Simulation summary

We ran r²SCAN+rVV10 on the reaction H* + H* → H2(g) (recombinative desorption) at neighbouring atoms of two dimers in one row (Si-H and Si-H) on otherwise clean Si(001)-(2×1) with one subsurface Ge atom directly below the reaction site (2.36 nm² cell) (remark: not checked against measurements; a bare dimer is flat rather than buckled in some state; includes a rearrangement after desorption) and found that its energy required to desorb the gaseous product is -0.16 eV.